Calculated properties

rhombohedral ordered Na0.5Li0.5ErTe2 [R-3m, no. 166] by r²SCAN => ρ_calc 6.10 g/cc, signed distance to the hull of all other phases (positive above) 1 meV per atom
monoclinic ZnIn2P2 [Cm, no. 8] by r²SCAN+rVV10 => ρ_calc 4.43 g/cc, cohesive energy 2.96 eV atom⁻¹
tetragonal FeNiBe4 [P4/mmm, no. 123] by r²SCAN => ρ_calc 4.78 g/cc, signed distance to the hull of all other phases (positive above) 95 meV per atom, cohesive energy 4.28 eV atom⁻¹, density of states at the Fermi energy 0.26 per eV per atom
orthorhombic MnCoP2 [Pmc21, no. 26] by r²SCAN => ρ_calc 6.25 g/cc, signed distance to the hull of all other phases (positive above) 55 meV per atom, cohesive energy 4.21 eV atom⁻¹, density of states at the Fermi energy 0.41 per eV per atom